When a neutral bromine vacancy in Ba₄SbTe₂Br (I4/mmm, No. 139) is calculated with r2SCAN+rVV10, the net moment change per monovacancy (ΔM_vac) is 1 Bohr magnetons.
We ran r²SCAN on a neutral nitrogen vacancy in Th3P4-type zirconium(IV) nitride and found that its net moment change per monovacancy (ΔM_vac) is 0.00 Bohr magnetons.
We ran LDA on a neutral indium vacancy in In₂Ti₃N₄ (P3̄m1, No. 164) and found that its net moment change per monovacancy (ΔM_vac) is 0.00 Bohr magnetons.
We ran r²SCAN on a neutral oxygen vacancy in La₇Al₈ThO₂₄ (R32, No. 155) and found that its net moment change per monovacancy (ΔM_vac) is 0.00 Bohr magnetons.
We ran r²SCAN on a neutral boron vacancy in alpha-boron suboxide and found that its net moment change per monovacancy (ΔM_vac) is 1 Bohr magnetons.
When a neutral tellurium vacancy in KBa₄Sr₃Bi₃Te₃ (R3, No. 146) is calculated with r2SCAN+rVV10, the net moment change per monovacancy (ΔM_vac) is 0.00 Bohr magnetons.
When a neutral oxygen vacancy in NiNb₂O₆ (nickel niobate) (Pbcn, No. 60) is calculated with r2SCAN+U, the net moment change per monovacancy (ΔM_vac) is -2 Bohr magnetons.
When a neutral vanadium vacancy in Al₂VO₄ (Pnma, No. 62) is calculated with r2SCAN+U, the net moment change per monovacancy (ΔM_vac) is 1.07 Bohr magnetons.
When a neutral Cu vacancy in Cs2CuNbTe4 (Fddd) is calculated with r2SCAN+rVV10, the net moment change per monovacancy (ΔM_vac) is 0.00 Bohr magnetons.
We ran r²SCAN on a neutral yttrium vacancy in NaY₇Ag₂Si₆As₄ (Cm, No. 8) and found that its net moment change per monovacancy (ΔM_vac) is 0.00 Bohr magnetons.
We ran r²SCAN on a neutral Al vacancy in W2AlB2 (Pmmn) and found that its net moment change per monovacancy (ΔM_vac) is 0.00 Bohr magnetons.
We ran r²SCAN on a neutral sulfur vacancy in Ca₃YS₄ (Pmmm, No. 47) and found that its net moment change per monovacancy (ΔM_vac) is 0.00 Bohr magnetons.
When a neutral oxygen vacancy in Ag₇Zr₄O₁₂ (P31m, No. 157) is calculated with r²SCAN, the net moment change per monovacancy (ΔM_vac) is 0.00 Bohr magnetons.
We ran r2SCAN+U on a neutral oxygen vacancy in LiAg₃W₂O₈ (Pnnm, No. 58) and found that its net moment change per monovacancy (ΔM_vac) is 0.00 Bohr magnetons.
We ran r²SCAN on a neutral palladium vacancy in ScMgPd₂ (Fm3̄m, No. 225) and found that its net moment change per monovacancy (ΔM_vac) is 0.00 Bohr magnetons.
When a neutral O vacancy in KBa3Ir6O19 (R3) is calculated with r²SCAN, the net moment change per monovacancy (ΔM_vac) is 0.41 Bohr magnetons.
We ran r²SCAN on a neutral thallium vacancy in TlLaW₂O₈ (I4̄, No. 82) and found that its net moment change per monovacancy (ΔM_vac) is 0.00 Bohr magnetons.
When a neutral nitrogen vacancy in Hf₃Zr₂Nb₃N₈ (Im3̄m, No. 229) is calculated with r²SCAN, the net moment change per monovacancy (ΔM_vac) is 0.00 Bohr magnetons.
When a neutral bismuth vacancy in orthorhombic bismuth(III) sulfide is calculated with r2SCAN+rVV10, the net moment change per monovacancy (ΔM_vac) is 1 Bohr magnetons.
We ran r²SCAN on a neutral oxygen vacancy in Ba₂PbHfO₆ (R3̄, No. 148) and found that its net moment change per monovacancy (ΔM_vac) is 0.00 Bohr magnetons.
We ran r2SCAN+rVV10 on a neutral sulfur vacancy in Ba₃Cd₂As₂S₂ (R3̄m, No. 166) and found that its net moment change per monovacancy (ΔM_vac) is 0.91 Bohr magnetons.
We ran r²SCAN on a neutral oxygen vacancy in Sr₃Ge₂O₇ (I4/mmm, No. 139) and found that its net moment change per monovacancy (ΔM_vac) is 0.00 Bohr magnetons.
We ran r2SCAN+rVV10 on a neutral Te vacancy in BaYCuTe3 (Cmcm) and found that its net moment change per monovacancy (ΔM_vac) is 0.00 Bohr magnetons.
When a neutral magnesium vacancy in Mg₂Pt₄Si (P4/mmm, No. 123) is calculated with r²SCAN, the net moment change per monovacancy (ΔM_vac) is 0.00 Bohr magnetons.
When a neutral sulfur vacancy in NaCa₄SiS₄ (Pban, No. 50) is calculated with r²SCAN, the net moment change per monovacancy (ΔM_vac) is 0.00 Bohr magnetons.
We ran r²SCAN on a neutral copper vacancy in Cs₂CuMnSe₂S₂ (Fdd2, No. 43) and found that its net moment change per monovacancy (ΔM_vac) is 1 Bohr magnetons.
We ran HSE06 on a neutral oxygen vacancy in Ba₂LuNbO₆ (Fm3̄m, No. 225) and found that its net moment change per monovacancy (ΔM_vac) is 0.00 Bohr magnetons.
When a neutral cadmium vacancy in CsCdAs (P6₃/mmc, No. 194) is calculated with r²SCAN, the net moment change per monovacancy (ΔM_vac) is 0.00 Bohr magnetons.
When a neutral O vacancy in SrInVO5 (C2/c) is calculated with r²SCAN, the net moment change per monovacancy (ΔM_vac) is 0.00 Bohr magnetons.
We ran r²SCAN on a neutral nitrogen vacancy in Sr₁₂GeAs₃N₄ (Pm, No. 6) and found that its net moment change per monovacancy (ΔM_vac) is -1.54 Bohr magnetons.
When a neutral oxygen vacancy in layered perovskite strontium pyroniobate (Cmc2₁, No. 36) is calculated with r²SCAN, the net moment change per monovacancy (ΔM_vac) is 0.77 Bohr magnetons.
When a neutral zinc vacancy in ZnBeS₂ (I4̄2d, No. 122) is calculated with r²SCAN, the net moment change per monovacancy (ΔM_vac) is 1.97 Bohr magnetons.